| crystal | space group | case | theory | theoretical energy band gap [eV] |
|---|---|---|---|---|
| ordered Mg0.4Hg0.2Zn0.4Se | R3m | uniaxially strained by +3% along [11-20] | B1WC | 1.34 |